{"formula": "gaseous Y(MeCp)2⁻", "case": "singlet, anion of: bis(methylcyclopentadienyl)yttrium", "xc": "PBE0-D3(BJ)//ωB97X-D3(BJ)", "electronic energy of the triplet relative to the singlet [eV]": 0.03}
{"formula": "gaseous IrMeF3⁺", "case": "singlet, cation of: trifluoro(methyl)iridium", "xc": "PBE0-D3(BJ)//ωB97X-D3(BJ)", "electronic energy of the triplet relative to the singlet [eV]": 0.12}
{"formula": "gaseous HfMeCl", "case": "name: chloro(methyl)hafnium", "xc": "PBE0-D3(BJ)//ωB97X-D3(BJ)", "electronic energy of the triplet relative to the singlet [eV]": 0.29}
{"formula": "gaseous MoCp(OMe)2⁺", "case": "singlet, cation of: (cyclopentadienyl)dimethoxomolybdenum", "xc": "r²SCAN-D4//ωB97X-D3(BJ)", "electronic energy of the triplet relative to the singlet [eV]": 0.11}
{"formula": "gaseous Zr(NMe2)2", "case": "name: bis(dimethylamido)zirconium", "xc": "PBE0-D3(BJ)//ωB97X-D3(BJ)", "remark": "a ground state's spin is unsure", "electronic energy of the triplet relative to the singlet [eV]": -0.01}
{"formula": "gaseous Rh(thd)", "case": "name: (2,2,6,6-tetramethyl-3,5-heptanedionato)rhodium", "xc": "PBE0-D3(BJ)//ωB97X-D3(BJ)", "remark": "a ground state's spin is unsure", "electronic energy of the triplet relative to the singlet [eV]": 0.05}
{"formula": "gaseous TaOCl2⁻", "case": "singlet, anion of: dichlorooxotantalum", "xc": "r²SCAN-D4//ωB97X-D3(BJ)", "electronic energy of the triplet relative to the singlet [eV]": 0.14}
{"formula": "gaseous HfHF", "case": "name: fluorohydridohafnium", "xc": "r²SCAN-D4//ωB97X-D3(BJ)", "electronic energy of the triplet relative to the singlet [eV]": 0.19}
{"formula": "gaseous Mo(allyl)(CO)2⁺", "case": "singlet, cation of: (allyl)dicarbonylmolybdenum", "xc": "PBE0-D3(BJ)//ωB97X-D3(BJ)", "electronic energy of the triplet relative to the singlet [eV]": 0.35}
{"formula": "gaseous MoMeF4⁺", "case": "singlet, cation of: tetrafluoro(methyl)molybdenum", "xc": "B2GP-PLYP-D3(BJ)//ωB97X-D3(BJ)", "remark": "a ground state's spin is unsure", "electronic energy of the triplet relative to the singlet [eV]": 0.29}
{"formula": "gaseous TaCl3(NMe2)⁻", "case": "singlet, anion of: trichloro(dimethylamido)tantalum", "xc": "PBE0-D3(BJ)//ωB97X-D3(BJ)", "remark": "a ground state's spin is unsure", "electronic energy of the triplet relative to the singlet [eV]": 0.02}
{"formula": "gaseous HfMeF", "case": "name: fluoro(methyl)hafnium", "xc": "PBE0-D3(BJ)//ωB97X-D3(BJ)", "remark": "the spin-orbit correction may lower a closed shell slightly too much", "electronic energy of the triplet relative to the singlet [eV]": 0.30}
{"formula": "gaseous BH(NH3)", "case": "name: amminehydridoboron", "xc": "PBE0-D3(BJ)//ωB97X-D3(BJ)", "remark": "a ground state's spin is unsure", "electronic energy of the triplet relative to the singlet [eV]": -0.04}
{"formula": "gaseous RuF(CO)2⁺", "case": "singlet, cation of: dicarbonylfluororuthenium", "xc": "PBE0-D3(BJ)//ωB97X-D3(BJ)", "remark": "a ground state's spin is unsure", "electronic energy of the triplet relative to the singlet [eV]": 0.07}
{"formula": "gaseous LaCl", "case": "name: lanthanum monochloride", "xc": "r²SCAN-D4//ωB97X-D3(BJ)", "remark": "a ground state's spin is unsure", "electronic energy of the triplet relative to the singlet [eV]": -0.02}
{"formula": "gaseous Ta(NtBu)Cl", "case": "name: (tert-butylimido)chlorotantalum", "xc": "ωB97M-V//ωB97X-D3(BJ)", "remark": "spin-contaminated", "electronic energy of the triplet relative to the singlet [eV]": 0.18}
{"formula": "gaseous WCp(CO)2⁺", "case": "singlet, cation of: dicarbonyl(cyclopentadienyl)tungsten", "xc": "B2GP-PLYP-D3(BJ)//ωB97X-D3(BJ)", "remark": "a ground state's spin is unsure; spin-contaminated", "electronic energy of the triplet relative to the singlet [eV]": 0.05, "electronic energy of the quintet relative to the singlet [eV]": 0.58}
{"formula": "gaseous La(iPr-fmd)", "case": "name: (N,N'-diisopropylformamidinato)lanthanum", "xc": "r²SCAN-D4//ωB97X-D3(BJ)", "remark": "a ground state's spin is unsure", "electronic energy of the triplet relative to the singlet [eV]": -0.21}
{"formula": "gaseous MoO(Me-amd)⁺", "case": "singlet, cation of: (N,N'-dimethylacetamidinato)oxomolybdenum", "xc": "PBE0-D3(BJ)//ωB97X-D3(BJ)", "electronic energy of the triplet relative to the singlet [eV]": 0.08}
{"formula": "gaseous RuCl3Br", "case": "name: bromotrichlororuthenium", "xc": "PBE0-D3(BJ)//ωB97X-D3(BJ)", "remark": "a ground state's spin is unsure", "electronic energy of the triplet relative to the singlet [eV]": 0.19, "electronic energy of the quintet relative to the singlet [eV]": 0.09}
{"formula": "gaseous ZrF2Cl⁻", "case": "singlet, anion of: chlorodifluorozirconium", "xc": "PBE0-D3(BJ)//ωB97X-D3(BJ)", "electronic energy of the triplet relative to the singlet [eV]": 0.22}
{"formula": "gaseous HfCl(NH3)⁺", "case": "singlet, cation of: amminechlorohafnium", "xc": "PBE0-D3(BJ)//ωB97X-D3(BJ)", "electronic energy of the triplet relative to the singlet [eV]": 0.17}
{"formula": "gaseous LaF", "case": "name: lanthanum monofluoride", "xc": "B2GP-PLYP-D3(BJ)//ωB97X-D3(BJ)", "electronic energy of the triplet relative to the singlet [eV]": 0.16}
{"formula": "gaseous RhO(OH)2⁻", "case": "singlet, anion of: dihydroxooxorhodium", "xc": "B2GP-PLYP-D3(BJ)//ωB97X-D3(BJ)", "remark": "a ground state's spin is unsure", "electronic energy of the triplet relative to the singlet [eV]": 0.17}